crystal & system & theory & remark & initial-state contribution to the O 1s core-level shift relative to the substrate peak [eV] \\
\hline
adsorbate-free hexagonal La2O3(0001) & surface O atom (bonded to 3 La, and to Mo of the adsorbate; 0.3 Å above the adsorbate-free surface's top heavy atom) beside intact adsorbed MoO2Cl2, at a coverage of 0.83/nm² & r²SCAN ΔSCF on r²SCAN+rVV10 geometries & its lab check passed, but had no case like this; the substrate's O line converged slowly & 1.65 \\